Simulation summary

| Formula | Case | Method | Average Bader charge of Dy [e] | Average Bader charge of Hf [e] | Average Bader charge of O [e] |
|---|---|---|---|---|---|
| Dy-doped monoclinic HfO₂ (P21/c) with Dy on 18.8% of cation sites and charge-compensating vacancies on 4.69% of O sites | fully relaxed, single Hf₂₆Dy₆O₆₁ SQS | r2SCAN+rVV10 | 2.19 | 2.71 | -1.37 |